Crystal & Symmetry & Case & Theory & Result \\
\hline
Li$_2$TaNbO$_6$ & C2/m & -2.4% uniaxial strain along [100] & HSE06@PBE & computed bandgap 5.65 eV \\
MgSn$_2$Cd$_2$S$_5$ & Imm2 & +1.6% biaxial strain in the (010) plane & DFT (PBEsol) & V/N 21.4 Å3/atom \\
BiAlO$_3$ & R3m & - & MACE-MPA-0+D3(BJ) (machine-learned potential) & V/N 13.1 Å3/atom \\
NaLiTaNbO$_6$ & R3 & +3% biaxial strain in the (11-20) plane & PW91 & computed bandgap 3.00 eV \\